Computed values

Formula & Method & Remark & log10 of the reverse rate coefficient in s⁻¹ per surface site at 300 °C, for unit coverages of the reacting species \\
\hline
dissociation of adsorbed Al(CH3)2Br into adsorbed Al(CH3)2 and Br on Mo(110) & harmonic transition-state theory on r2SCAN+rVV10//rev-vdW-DF2 & the same calculation in rev-vdW-DF2 missed its lab check on barriers; an earlier saddle may be higher; a reactant or product has no intact minimum & 10.3 \\